DFT results

At the RPBE level, tetragonal TiCo (P4/mmm) (remark: doubtful: the cell and its end members may not have kept one structure) shows an energy of mixing from Ti and Co in the Fm-3m structure of -421.1 meV/atom. At the RPBE level, cubic Ti₃Co (Pm3̄m) (remark: doubtful: the cell and its end members may not have kept one structure) shows an energy of mixing from Ti and Co in the Fm-3m structure of -50.03 meV/atom.